DFT results

[LDA] ordered Sn₀.₂₅Si₀.₂₅Ge₀.₅ (R3m, rhombohedral), B_Si defect, x_B = 25%: density of states N(E) averaged over approximately EF ± 0.4 eV = 0.154 states/eV per atom